First-principles data

Within HSEsol, the (100) facet of ordered Sc0.5Al0.5N (P4/nmm) (film 12.3 angstroms in thickness) is found to have an electron affinity (EA) of 2.72 eV.